Within DD-r²SCAN + one-dimensional multiphonon theory with HSE06 coupling, the sulfur–germanium complex (S_Si–Ge_Si) in silicon (Si) (spin magnetic moments of 0 and 1 μB in charge states +2 and +1, respectively) (remark: other routes probably dominate; such values missed their lab check badly, and real capture can be far faster) is found to have a hole trapping cross-section at 300 K, direct multiphonon mechanism, trap charge +1 before capture of 4.5e-18 cm².